DFT results

Within rev-vdW-DF2//r²SCAN+rVV10, the etch step Cl2(g) → Cl (on its neighbour Ge) + Cl (on the site's own Ge), with the surface's Ge-Ge (the named bond) parted (the first reaction of Cl2 near the Ge-Ge back bond of (*Ge)2GeF2; once the site has reacted with 1 F2) on Ge(111), with one F on each top Ge atom (1.25 nm² cell) (remark: not checked against measurements; an adsorbed atom starts beneath the surface) is found to have an adsorption energy before reaction (negative if bound) of -0.17 eV and a reaction energy with the separated reactants as the zero of energy of -1.48 eV.

Within r²SCAN+rVV10, the reaction O-H* + TiCp(NMe2)3 → O-Ti(C5H5)(NMe2)2* + HNMe2 (first ligand exchange) on OH-terminated α-cristobalite SiO2(101) with 4.9 OH nm⁻² as single silanols (1.63 nm² cell) (remark: not checked against measurements) is found to have a reactant adsorption energy (negative if bound) of -1.10 eV, a net energy change from isolated reactants to isolated products of -1.51 eV, an energy of reaction ΔEr at the most favourable site studied (reactants and products both separated) of -1.64 eV and a ΔE_rxn from separated reactants to products still adsorbed on the surface of -1.34 eV.

The ligand transfer F* + In(CH3)3 → CH3* + InF(CH3)2, which hands CH3 to a top Al atom (originally bonded to 2 O and 2 F) on (0001) surface of fluorinated α-Al2O3, 10.2 F atoms/nm² (1.37 nm² cell) was studied in ωB97M-V//r²SCAN+rVV10 (remark: not checked against measurements; the starting site has a lower form), where its adsorption energy before reaction (negative if bound) equals -1.29 eV, its energy of reaction between the separated reactants and the separated products equals 0.39 eV, its reaction energy to the adsorbed products, referenced to the separated reactants, excluding desorption equals -1.37 eV and its energy change on desorption of the gaseous product equals 1.76 eV.

Within HSE06-D3(BJ)//r²SCAN+rVV10 with a ωB97M-V cluster correction, the etch step (*Si)2(*SiH)Si(NH2) + HCl(g) → (*Si)2SiCl(NH2) + *SiH2 (HCl breaking the Si-Si dimer bond) on H-Si(100) surface (2×1, 1 H on each dimer atom) (1.18 nm² cell) (remark: not checked against measurements; a proton is already shared or passed in the adsorbed state) is found to have a reactant adsorption energy (negative if bound) of -0.57 eV.

The reaction N-WF3(NH2)2* + NH3 → N-WF2(NH2)3* + HF (co-reactant's ligand exchange; following N-H* + WF6 → N-WF5* + HF and then N-WF5* + NH3 → N-WF4(NH2)* + HF and then N-WF4(NH2)* + NH3 → N-WF3(NH2)2* + HF; the grafted W is bonded to one N of the surface; one surface proton has also moved) on β-Si3N4(0001) terminated with 6.0 NH2 and 6.0 NH groups per nm² (1.50 nm² cell) was studied in HSE06-D3(BJ)//r²SCAN+rVV10 (remark: not checked against measurements; includes a rearrangement of the surface; other bonds change too), where its reactant adsorption energy (negative if bound) equals -0.42 eV.